{"formula": "ZnCdGeO4", "sg": "Cm, #8", "case": "point defect N_O (site 4 of 8), dopant: N, 6.25%", "xc": "r2SCAN", "lattice constant a [Å]": 17.01, "b [Å]": 3.205, "lattice parameter c [Å]": 6.098, "doped-site bond distance d_avg, averaged over the 4 nearest neighbours [Å]": 2.014, "relative change in mean atomic volume [%]": 0.236}
{"formula": "CaCu2O4", "sg": "Pmna", "xc": "HSE06", "lattice constant a [Å]": 5.253, "b [Å]": 3.990, "lattice parameter c [Å]": 8.214}